First-principles data

At the r²SCAN level, Ni$_3$RuGe$_2$ (Pmc2$_1$) shows a theoretical band gap of 0.00 eV.
At the PBEsol level, $\mathrm{V_{Te}}$[0] (site 1 of 2) in InLa$_4$Te$_3$ (I4/mmm) (32-atom cell, from the pure elements) shows a formation energy of 4.29 eV.
According to PBEsol, Mg3LuSc2N3O3 (C2/m) has a bulk modulus of 177 GPa.
According to HSE06, a (1 0 1) slab of AlFe$_4$Hf$_5$ (P4/mmm) (12.2 Å film) (remark: doubtful: it includes the strain energy of another functional's geometry) has a surface energy of 1.90 J/m².